DFT results

- tetragonal KNa2MnS4 (I-42m): r²SCAN+rVV10 hole mass (in the ab plane) 4.4 m_e, hole mass (along c) 2.5 m_e
- monoclinic NpICl3 (P21/m): r²SCAN+rVV10 distance to the next valence band of its spin 0.02 eV
- Ag2S (Ama2): DFT-r2SCAN hole mass (along b) 0.34 m_e, hole mass (along c) 0.74 m_e, hole mass (along a) 3.3 m_e; vs expt.: Ag2S (α, acanthite, P21/c): hole mass 1.096 m_e (polycrystal); Ag2S (α, monoclinic, P21/c): hole mass 7.8 m_e (density-of-states)
- triclinic Ag3AuF12 (P-1): DFT-r2SCAN log moment slope with log volume -0.82, hydrostatic bulk modulus 19.8 GPa
- orthorhombic Ba2La4CuPtO10 (Cmmm): DFT-r2SCAN hole mass (along c) 2.2 m_e, hole mass (along b) 4.8 m_e, hole mass (along a) 12 m_e
- triclinic VOF2 (P1): r²SCAN+U electron mass (at 13° from b) 6.4 m_e, electron mass (at 16° from [101]) 8.9 m_e
- orthorhombic Na2B2S5 (Pnma): DFT-HSE06 theoretical band gap 3.71 eV
- tetragonal La2Pt3InSn4 (P-4m2), Sn-119 Moessbauer spectrometry: DFT-r2SCAN mean isomer shift against CaSnO3 or SnO2 1.66 mm/s
- hexagonal Cs2I3O8(IO3) (P63): DFT-r2SCAN energy above hull 0.0 meV/atom, cohesive energy 2.92 eV/atom, density 4.91 g/cm³, formation energy with spin-orbit coupling -0.695 eV/atom
- C19H13ClN2O2 (P-1): r²SCAN+rVV10 volume 10.3 Å³/atom
- orthorhombic Sr2SnS5 (P21212): DFT-HSE06 theoretical band gap 1.95 eV; vs expt.: Sr2SnS5 (monoclinic): band gap 2.38 eV
- monoclinic KHg3F7 (C2/m): DFT-HSE06 theoretical least direct gap 3.15 eV, theoretical band gap with spin-orbit coupling 2.80 eV, theoretical least direct gap with spin-orbit coupling 3.04 eV